- AlGeTe (space group R-3m), temperature: 300, carriers: holes, doping: 19: DFT-r2SCAN electronic permittivity, as AMSET was given it 8.9